Formula, Symmetry, System, measured, Method, Result
Ti₄MoIr₃, I4/mmm, on the lattice of Hf4MoIr3, -, DFT-HSE06, "near-Fermi-level density of states (DOS, window half-width ≈ 0.2 eV) 0.406 states/eV per atom; isotropic shear modulus μ (Hill approximation) 43.87 GPa; E_Hill 115.3 GPa; single-crystal elastic constant C11 196.9 GPa; single-crystal elastic constant C12 80.56 GPa; single-crystal elastic constant C13 34.46 GPa"
B₆NP₅, Pmm2, "+3% biaxial strain in the (001) plane, other dimensions held", -, DFT-PBEsol, reciprocal of the direction-averaged inverse hole effective mass 0.297 m0; median optical transition energy 5.893 eV; strain energy per atom 25.10 meV per atom; average in-plane stress (tensile positive) 12.11 GPa
W₇Ge, I4/mmm, -, -, DFT-PBEsol, formation enthalpy 0.14 eV atom⁻¹
germanium disulfide, I-42d, +1.5% uniaxial strain along [001], "unstrained GeS2 (II, I-42d): a = 5.48, c = 9.14 Å; unstrained GeS2 (phase not stated): density = 2.94 g/cm³ (287 K)", DFT-HSE06, length of lattice vector a 5.688 Å; unit-cell parameter c 9.146 Å; density ρ 3.070 g/cm³; ⟨d_NN⟩ 2.227 Å; minimum first-shell distance around S 2.227 Å; distance from S to its farthest first-shell neighbor 2.227 Å